Computed values

PBE+D3(BJ) gives a nanosheet of 4Hb-TaSe2 (3-layer) a work function of 4.71 eV. DFT-PBE gives a film, in (001) orientation, of NbC (niobium carbide) (with a thickness of about 11 Å) a work function of 3.68 eV. DFT-PBE gives the (101) surface plane of Ta2Si (tantalum silicide) (I4/mcm) (3.9 Å thick film) a work function of 4.16 eV. DFT-PBE gives the (010) surface plane of PtPdGe2 (platinum palladium germanide) (Pmn2_1) (17.4 Å thick film) a work function of 4.63 eV. r2SCAN+rVV10 gives the (100) surface of CoNi2Si6 (Immm) (3.8 Å film) a work function of 4.71 eV. DFT-PBEsol gives the (001) surface plane of ZrTiSi4 (zirconium titanium silicide) (P2/c) (8.5 Å thick film) a work function of 4.06 eV. DFT-PBEsol gives the (001) surface plane of epsilon-AuSn2 (17.7 Å thick film) a work function of 4.32 eV. DFT-r2SCAN predicts that the (110) surface of Hf2Pd (I4/mmm) (9.2 Å film) has a work function of 3.98 eV. DFT-r2SCAN gives the (110) surface plane of Ti2CN (P4/mmm) (6.4 Å thick film) a work function of 3.43 eV. DFT-PBE gives the (010) surface plane of marcasite-type NiAs2 (14.4 Å thick film) a work function of 4.67 eV. r2SCAN+D3(BJ) predicts that a nanosheet of MoReS4 (molybdenum rhenium sulfide) (Cc) (2-layer) has a work function of 4.46 eV. DFT-PBEsol gives the (100) surface plane of Ni2InSb (nickel indium antimonide) (Pmn2_1) (3.8 Å thick film) a work function of 4.33 eV. DFT-PBEsol gives a film, in (100) orientation, of Pt2NiTe3 (platinum nickel telluride) (around 8 Å in thickness, indices relative to the ordered structure's axes, outermost Te exchanged for S) a work function of 5.04 eV. DFT (LDA) predicts that the (101) surface plane of Co2B (cobalt boride) (I4/mcm) (6.4 Å thick film) has a work function of 4.79 eV. DFT-PBE gives a film, in (001) orientation, of Au-Sn compound AuSn4 (~10 Å thick, outermost Sn replaced by Pb) a work function of 3.87 eV. rev-vdW-DF2 gives a nanosheet of BiCrS2Br2 (Pmm2) (number of layers: 1) (remark: doubtful) a work function of 6.33 eV. DFT-PBEsol gives the (101) surface of LaRu2P2 (I4/mmm) (3.8 Å film) a work function of 4.46 eV. DFT-PBEsol predicts that a film, in (11-20) orientation, of Th-Cd compound ThCd2 (~8 Å thick, outermost Th replaced by Zr) has a work function of 4.29 eV. DFT-PBE gives the (11-20) surface plane of HfNbCrN3 (hafnium niobium chromium nitride) (P3m1) (6.3 Å thick film) (remark: doubtful) a work function of 3.51 eV. DFT-PBEsol gives the (111) surface of GdPd3 (Pm-3m) (4.7 Å film) a work function of 3.93 eV. RPBE predicts that the (110) surface plane of La-Au compound LaAu (Pm-3m) (10.5 Å thick film) has a work function of 2.68 eV. DFT-PBE predicts that a film, in (111) orientation, of Ta (with a thickness of about 10 Å) has a work function of 3.84 eV. DFT (LDA) gives a (100) film of AgCuAl (about 8 Å thick, with Ir for the outermost Ag) a work function of 4.72 eV. rev-vdW-DF2 gives a nanosheet of PbSnNF (Pmm2) (2-layer) (remark: doubtful) a work function of 5.14 eV. DFT-PBE gives the (001) surface plane of TiVSi4 (titanium vanadium silicide) (P2/c) (11.5 Å thick film) a work function of 4.85 eV. DFT (LDA) gives a (110) film of NiFe (about 9 Å thick ({100} on the underlying cubic axes), with Mn for the outermost Fe) a work function of 4.28 eV. r2SCAN+SOC gives the (111) surface plane of body-centered cubic W (15.6 Å thick film) a work function of 4.32 eV. Experiment gives it a work function of 4.38 eV (single crystal, (111) face, from Richardson plot, thermionic emission). DFT (LDA) predicts that the (100) surface plane of Ti2Mo2CN3 (Imm2) (5.7 Å thick film) has a work function of 4.16 eV. DFT-PBEsol gives the (111) surface plane of L12 Ni3Fe (Pm-3m) (8.1 Å thick film) a work function of 5.18 eV. WC gives the (110) surface of Mn (Fm-3m) (16.1 Å film) (remark: doubtful) a work function of 4.43 eV. In experiments on Mn (bcc), the work function is 4.1 eV. RPBE gives a film, in (10-10) orientation, of HfSi (hafnium silicide) (with a thickness of about 13 Å) a work function of 4.38 eV. DFT-PBEsol gives a nanosheet of TaWMo2Se8 (tantalum tungsten molybdenum selenide) a work function of 5.43 eV.